{"compound": "a layer of atomic O on the Ru(0001) surface", "system": "5.2 O atoms/nm²", "method": "r2SCAN+rVV10 on rescaled rev-vdW-DF2 geometries", "remark": "the same calculation in rev-vdW-DF2 missed its lab check on pure metals", "mean adsorption energy per O atom (O taken from gaseous H2O minus H2, negative if exothermic) [eV]": -0.44}
{"compound": "layer of atomic O on the Rh(100) surface", "system": "O coverage of 10.4 atoms/nm²", "method": "BEEF-vdW on rescaled rev-vdW-DF2 geometries", "remark": "the same calculation in rev-vdW-DF2 missed its lab check on pure metals; the layer reconstructs the surface, and other reconstructions may be lower", "mean adsorption energy per O atom (O taken from gaseous H2O minus H2, negative if exothermic) [eV]": 0.79}
{"compound": "layer of atomic O on the Si-terminated IrSi(011) surface", "system": "axes b < a < c, 5.1 O atoms/nm²", "method": "rev-vdW-DF2", "remark": "this method missed its lab check on pure metals; the layer reconstructs the surface, and other reconstructions may be lower; metastable, as a structure with a displaced host atom lies lower", "mean adsorption energy per O atom (O taken from gaseous H2O minus H2, negative if exothermic) [eV]": -0.16}